First-principles data

formula  symmetry  system  functional  remark  result
Pd3Cu2  P4/mmm  -  optB88-vdW  -  density of states within about 0.2 eV of the Fermi level 0.934 states/eV per atom
Zn2SiGeP3Sb  #1  -  PBEsol  -  volume 21.0 Å³ per atom
TaRh2Al  -  (110) film, about 10 Å thick  optB88-vdW  -  work function 4.93 eV
GaInYN3  -  (100) surface slab, ~11 Å thick, indexed on the ordered crystal's axes, outermost N replaced by Sb  AM05  -  electron affinity 3.75 eV
ZnZr2Mg2  #139  -  LDA  doubtful: it includes the strain energy of another functional's geometry  formation energy -0.10 eV per atom
Cr3Si-type PtNb3  -  -  MS-PBEl  -  density of states within about 0.4 eV of the Fermi level 1.083 states/eV per atom
MgZn6O7  R3m  -  r2SCAN  -  lattice constant a 3.222 Å; lattice constant c 55.13 Å
Ge5Se6  #12  -  PET-OMat-S (machine-learned potential)  -  bulk modulus 37 GPa
V2Cu6S4TeSe3  #8  -  SCAN0  -  computed band gap 2.45 eV
Zn4HgSTe4  #44  -  r²SCAN+D3(BJ)  -  electron effective mass 0.10 electron masses
A15 IrNb3  -  Pb incorporated on the Ir sublattice (PbIr), substituted fraction x = 1/8  r²SCAN+SOC  -  density of states within about 0.4 eV of the Fermi level 0.765 states/eV per atom
AgRbH2Br4  #23  -  r2SCAN  -  lattice constant a 6.306 Å; lattice constant b 8.098 Å; lattice constant c 8.778 Å
Sn2S3Te  #26  nanosheet, 2 ML  r2SCAN  doubtful  work function 5.83 eV
ZnPb3Se4  Pm-3m  -  HSE06  doubtful: the cell and its end members may not have kept one structure  energy of mixing from PbSe and ZnSe in the Fm-3m structure 117.4 meV/atom
CuRuW2Nb4  #166  neutral Nb monovacancy (VNb) (next to 3 Cu, 1 Ru and 4 W), pure-element reservoirs, 32-atom supercell  SevenNet-l3i5 (machine-learned potential)  -  formation energy 2.31 eV
Cu2NiCo2  #107  (110) surface, film 6.9 angstroms in thickness  HSE06  -  work function 4.33 eV
Zn2AgZr3  #123  Nb incorporated on the Zr sublattice (NbZr) (13-fold site), substituted fraction x = 1/12  PBEsol  -  substitution energy 0.63 eV
ZnRh2Ge  #123  -  PBEsol  without LO-TO splitting  highest zone-center phonon 235 cm⁻¹
Al3In3P4As2  #156  neutral P monovacancy (VP) (site 2 of 4), 36-atom simulation cell  HSE06  doubtful: a hybrid seldom loses a moment, so this one has probably kept a false state from its start  computed widest gap near the Fermi level 0.651 eV; computed gap between filled and empty levels 0.000 eV; net spin moment of the cell 0.000 μB; largest spin moment on one atom 0.000 μB
Zn4Ag  #12  (100) surface, film 11.8 angstroms in thickness  r²SCAN+D4  -  computed band gap 0.00 eV
Sc5Se4  #87  Br incorporated on the Se sublattice (BrSe), substituted fraction x = 1/12  r²SCAN+SOC  doubtful: it includes the strain energy of another functional's geometry  substitution energy 1.51 eV
Co4FeZr  #216  Al incorporated on the Fe sublattice (AlFe), substituted fraction x = 1/4  r²SCAN+rVV10  -  density of states within about 0.4 eV of the Fermi level 0.901 states/eV per atom; spin polarisation near the Fermi level -55.02 %; net spin moment of the cell 31.53 μB; largest spin moment on one atom 3.091 μB
MnAuCs2Br6  #139  (100) surface, film 7.7 angstroms in thickness  HISS  -  largest spin moment on one atom 4.139 μB
YTiCu6  Pmm2  -  HSE06  -  volume 14.7 Å³ per atom